tetragonal ordered CdS₀.₆Se₀.₄ (I4̄m2, no. 119), +2% uniaxial strain along [001], other dimensions held | Stillinger-Weber (force field) (remark: without LO-TO splitting) | top optical phonon: 369 cm-1